- Sc2RuBiO6 (No. 146): SevenNet-l3i5 (machine-learned potential) volume 13 Å3/atom
- ordered Sn0.5Si0.5O2 (No. 166), at 8 GPa: GGA-PBEsol (remark: doubtful) harmonic mean of the directional hole effective masses 3.733 m0
- MoTa5C3N3 (No. 156): LDA volume 10 Å3/atom
- TiZn2GeO6 (No. 146): GGA-PBE Debye temperature (elastic) 587.1 K